formula	symmetry	system	functional	surface energy [J/m²]
BeCN2	Cc, No. 9	(11-1) surface	r2SCAN	1.27
Ca-Fe-Sn compound Ca3Fe4Sn13	Pm-3n, No. 223	(110) surface	r2SCAN	0.67
Ru-Cu-Zn compound RuCuZn2	Cmcm, No. 63	(110) surface	r2SCAN	1.63
PbAl2O4	Ama2	(011) surface	r2SCAN	1.22
Co5SiB2	I4/mcm, No. 140	(213) surface	r2SCAN	2.37
K4AgTeS2	C2	(10-2) surface	r2SCAN	0.32
K5SiP3	P2_1/c, No. 14	(101) surface	r2SCAN	0.23
Nb2WCoB3	Cmcm	(113) surface	r2SCAN	3.26